Task: estimate the ωB97X-D3(BJ) result for the oxidative addition reaction Pt(PF3)3 + HI → PtHI(PF3)3 in the gas phase.
Answer: Pt Hirshfeld charge (first reactant) -0.03 e, I–H bond length (reacting bond, second reactant) 1.61 Å, Mayer bond order of the reacting I-H bond in the second reactant 0.99 and net atomic charge of I in the second reactant from Hirshfeld analysis -0.06 e